Q: What does r2SCAN give for AcPaNi2Si2 (P-3m1)?
A: The resistivity–mean free path product along the worst axis is 54.7 ×10⁻¹⁶ Ω m².

Task: estimate the r²SCAN+U+rVV10 result for orthorhombic VF4 (Cmmm).
Answer: effective mass of electrons 20.00 m_e